Calculations on LiRhS2 (P-3m1, #164) with HSE yield a calculated direct band gap of 2.211 eV.